At the r2SCAN with HSE06 band edges level, a Cl atom occupying an O lattice site in lanthanum oxyselenide (La$_2$O$_2$Se) [P$\bar{3}$m1] (in the growth that favours it most) shows a formation energy with Fermi level in mid gap of 0.72 eV. According to r2SCAN+rVV10 with HSE06 band edges, a Nb atom occupying a Zr lattice site in Sn$_2$Zr$_3$Se$_8$ [C2/m] (site 4h at 0 0.26 0.5, in the growth that favours it most) has a formation energy with Fermi level in mid gap of 0.57 eV.